Computed values

rutile GeO2 (P42/mnm), W on Ge's site, charge +2, no free-carrier scattering, 1e20 defects/cm³
functional: PBEsol (partly with r²SCAN force constants) + T-matrix and Boltzmann transport
remark: the same calculation in r2SCAN missed its lab check on dopants that give free carriers; the defect's scattering is probably a little low; rough, as a distortion around the defect is nearly unstable
mean inverse phonon lifetime at 1.5 THz from defect-induced force-constant changes alone: 31 ns⁻¹
mean inverse phonon lifetime at 2 THz from defect-induced force-constant changes alone: 3.3 ns⁻¹
mean inverse phonon lifetime at 3 THz from defect-induced force-constant changes alone: 11 ns⁻¹
mean inverse phonon lifetime at 4 THz from defect-induced force-constant changes alone: 59 ns⁻¹
mean inverse phonon lifetime at 6 THz from defect-induced force-constant changes alone: 61 ns⁻¹
mean inverse phonon lifetime at 8 THz from defect-induced force-constant changes alone: 72 ns⁻¹

HfSiO4 (#141), fluorine–phosphorus defect pair (F_O–P_Si), charge -1, spin 1/2, about C1 symmetry, nucleus: O with 1 P at 1.70 Å and 2 Hf at 2.11 to 2.16 Å, 1.7 Å from the atom with the most spin
functional: PBEsol on HSE06 geometries
remark: this charge is never the stable one
Fermi contact hyperfine coupling a_iso of ¹⁷O: -61.0 MHz
A_dip(¹⁷O) (A∥ = A_iso + 2A_dip): -16.1 MHz
eQV_zz/h at the ¹⁷O nucleus: -2.85 MHz
net unpaired spin inside the atomic Voronoi polyhedron: 0.112 electrons